Calculated properties

| formula | system | method | remark | result |
|---|---|---|---|---|
| β-silicon carbide | oxygen–oxygen defect pair (O_{C}–O_{C}), ground-state structure at each charge state q | DD-r²SCAN | the pair may not be bound; not checked against measurements | lowest principal value of the elastic dipole (positive if it expands the crystal) (charge +4, Fermi level at the valence band top) -3.6 eV; middle principal value of the elastic dipole (positive if it expands the crystal) (charge +4, Fermi level at the valence band top) -2.4 eV; highest principal value of the elastic dipole (positive if it expands the crystal) (charge +4, Fermi level at the valence band top) 2.0 eV |
| interstitial O in amorphous In-Ga oxide (In:Ga = 1:5) | at a site where it rests at charge 0 as a peroxide ion, with O bonded to Ga at 2.00 Å, Ga at 2.02 Å, and O bonded to Ga at 1.86 Å, In at 2.52 Å | r2SCAN | a learned potential made the glass; not checked against measurements, and a related check on crystals missed; one site in one model | transition level above valence band (0/-2) 0.99 eV |
| non-crystalline SiO₂ with 4.1 surface OH groups per square nanometer | pivalic acid adsorbed, simulation cell cross-section 1.45 nm² | transition-state theory on HSE06-D3(BJ)//r²SCAN+rVV10 | not checked against measurements; one patch of a glass that a learned potential made; the slab has a lower form | Arrhenius activation energy of molecular desorption (250 °C) 1.26 eV; log10 of the rate constant of molecular desorption in s⁻¹ (150 °C) 3.6; log10 of the rate constant of molecular desorption in s⁻¹ (250 °C) 6.5; log10 of the rate constant of molecular desorption in s⁻¹ (350 °C) 8.5; log10 of the rate constant of molecular desorption in s⁻¹ (450 °C) 9.8 |
| isolated slab with 6 metal-atom layers built from bulk ferroelectric Pca21 Hf₀.₅Zr₀.₅O₂ in the (001) orientation | polar axis c, Hf and Zr in alternate planes, 1×2 cell, with 2 × (OH⁻ added on the positive face and H⁺ added on the negative face), doped with 1 Ti for Hf per 53 Å² cell, dopants in the middle layers | LDA on r²SCAN+rVV10 geometries | not checked against measurements; sensitive to the arrangement of H; its sign can depend on which middle layer the dopants took | change on doping in the vacuum-level step (polarization's positive face minus polarization's negative face) 0.12 eV |